{"formula": "Ni₄IrCa₂Sb₃", "sg": "C222, #21", "case": "Fe_Ni defect (site 3 of 3), substituted fraction x = 1/12", "xc": "MACE-MPA-0 (machine-learned potential)", "substitutional energy [eV]": 0.42}
{"formula": "(112̄0) IrLaAs₂ surface", "sg": "R3̄m, #166", "case": "film thickness 6.1 Å", "xc": "GGA-PBEsol", "work function φ [eV]": 3.66}